H_i at the Σ5 (310)[001] STGB in RuAl (CsCl type) (1.18 solute atoms per nm²) was studied in r2SCAN + Landauer transport (remark: this method missed its lab check on pure metals' clean boundaries; may not be converged), where its ΔRA relative to the clean boundary equals -0.2 fΩ m², its resistance-area product equals 2.18 fΩ m², its mean probability of electron backscattering at the interface equals 74.0 % and its area-normalized Landauer conductance equals 0.3398 ×10¹⁵ S/m².

Within r2SCAN + Landauer transport, Sn guest atoms at the symmetric (11-21)[1-100] tilt boundary of hcp Ru (substituting for Ru, 4.77 solute atoms per nm²) (remark: this method missed its lab check on pure metals' clean boundaries; the solute changed the boundary's structure; may not be converged) is found to have a ΔRA relative to the clean boundary of 0.309 fΩ m², a resistance-area product of 0.705 fΩ m², a mean probability of electron backscattering at the interface of 52.6 % and an area-normalized Landauer conductance of 0.7454 ×10¹⁵ S/m².

Mo bicrystal (bcc) with O interstitial at its asymmetric Σ27 (1 -4 1)/(-11 -4 5) boundary, 35.4° (site ranked 18 of 87 from the most stable by a learned potential, 0.79 solute atoms per nm²) was studied in r2SCAN + Landauer transport (remark: this method missed its lab check on pure metals' clean boundaries; the solute changed the boundary's structure), where its ΔRA relative to the clean boundary equals 0.114 fΩ m², its resistance-area product equals 1.06 fΩ m², its R̄ (incident from (1 -4 1) grain) equals 56.7 %, its R̄ (incident from (-11 -4 5) grain) equals 56.0 % and its area-normalized Landauer conductance equals 0.5323 ×10¹⁵ S/m².

Within r2SCAN + Landauer transport, S at the Σ = 9 (221)[1-10] symmetric tilt grain boundary in fcc Cu (substituting for Cu, 1.3 solute atoms per nm²) (remark: this method missed its lab check on pure metals' clean boundaries) is found to have a ΔRA relative to the clean boundary of 0.147 fΩ m², a resistance-area product of 0.396 fΩ m², a mean probability of electron backscattering at the interface of 31.1 % and an area-normalized Landauer conductance of 0.7853 ×10¹⁵ S/m².

B substituting for Si at the (110) twin boundary in MnP-type NiSi (1.47 solute atoms per nm²) was studied in r2SCAN + Landauer transport (remark: this method missed its lab check on pure metals' clean boundaries; may not be converged), where its ΔRA relative to the clean boundary equals 0.020 fΩ m², its resistance-area product equals 1.19 fΩ m², its mean probability of electron backscattering at the interface equals 41.8 % and its area-normalized Landauer conductance equals 0.3523 ×10¹⁵ S/m².

Si at the Σ3 (112)[1-10] symmetric tilt grain boundary in fcc Rh (substituting for Rh, 1.41 solute atoms per nm²) was studied in LAK + Landauer transport (remark: the same calculation in r2SCAN missed its lab check on pure metals' clean boundaries; may not be converged), where its ΔRA relative to the clean boundary equals 0.066 fΩ m², its resistance-area product equals 0.413 fΩ m², its mean probability of electron backscattering at the interface equals 49.1 % and its area-normalized Landauer conductance equals 1.188 ×10¹⁵ S/m².

Si at the Σ5 (310)[001] symmetric tilt grain boundary in fcc Ir (interstitial, 1.07 solute atoms per nm²) was studied in r2SCAN + Landauer transport (remark: this method missed its lab check on pure metals' clean boundaries; may not be converged), where its ΔRA relative to the clean boundary equals -0.023 fΩ m², its resistance-area product equals 0.766 fΩ m², its mean probability of electron backscattering at the interface equals 61.0 % and its area-normalized Landauer conductance equals 0.7965 ×10¹⁵ S/m².

O at the asymmetric 31° grain boundary (-5 -3 4)/(-3 2 1) in θ-CuAl2 (lowest arrangement found, 3.63 solute atoms per nm²) was studied in PBEsol + Landauer transport (remark: the same calculation in r2SCAN missed its lab check on pure metals' clean boundaries; the solute changed the boundary's structure), where its ΔRA relative to the clean boundary equals 0.377 fΩ m², its resistance-area product equals 1.31 fΩ m², its R̄ (incident from (-5 -3 4) grain) equals 56.9 %, its R̄ (incident from (-3 2 1) grain) equals 55.5 % and its area-normalized Landauer conductance equals 0.4292 ×10¹⁵ S/m².

Within r2SCAN + Landauer transport, interstitial O at the asymmetric 52.2° grain boundary (3 -4 0)/(2 -11 10) (Σ75) in bcc W (site ranked 3 of 117 from the most stable by a learned potential, 0.66 solute atoms per nm²) (remark: this method missed its lab check on pure metals' clean boundaries) is found to have a ΔRA relative to the clean boundary of -0.003 fΩ m², a resistance-area product of 1.62 fΩ m², a R̄ (incident from (3 -4 0) grain) of 56.8 %, a R̄ (incident from (2 -11 10) grain) of 57.2 % and an area-normalized Landauer conductance of 0.3510 ×10¹⁵ S/m².

Within r2SCAN + Landauer transport, substitutional Cu on the Ni site of the Σ9(221)[1-10] symmetric tilt grain boundary in CsCl-type NiAl (4.06 solute atoms per nm²) (remark: this method missed its lab check on pure metals' clean boundaries; a lower structure may exist; may not be converged) is found to have a ΔRA relative to the clean boundary of -0.12 fΩ m², a resistance-area product of 0.993 fΩ m², a mean probability of electron backscattering at the interface of 51.3 % and an area-normalized Landauer conductance of 0.5160 ×10¹⁵ S/m².

Within r2SCAN + Landauer transport, Ru substituting for Si at the Σ11 (113)[1-10] symmetric tilt grain boundary in fluorite CoSi2 (1.07 solute atoms per nm²) (remark: this method missed its lab check on pure metals' clean boundaries; may not be converged) is found to have a ΔRA relative to the clean boundary of 0 fΩ m², a resistance-area product of 1.98 fΩ m², a mean probability of electron backscattering at the interface of 61.4 % and an area-normalized Landauer conductance of 0.3096 ×10¹⁵ S/m².

the L12 Al3Sc Σ5 (310)[001] symmetric tilt boundary with Cl replacing Sc (0.95 solute atoms per nm²) was studied in PBEsol + Landauer transport (remark: the same calculation in r2SCAN missed its lab check on pure metals' clean boundaries; may not be converged), where its ΔRA relative to the clean boundary equals 0.2 fΩ m², its resistance-area product equals 1.96 fΩ m², its mean probability of electron backscattering at the interface equals 53.2 % and its area-normalized Landauer conductance equals 0.2721 ×10¹⁵ S/m².

Within PBEsol + Landauer transport, substitutional W on Ti sites at the (113) twin boundary in C54 TiSi2 (1.4 solute atoms per nm², with a the shortest axis and c the longest) (remark: the same calculation in r2SCAN missed its lab check on pure metals' clean boundaries; the solute hardly binds there; the solute's site lies off the boundary plane; may not be converged) is found to have a ΔRA relative to the clean boundary of 0.26 fΩ m², a resistance-area product of 1.92 fΩ m², a mean probability of electron backscattering at the interface of 53.5 % and an area-normalized Landauer conductance of 0.2791 ×10¹⁵ S/m².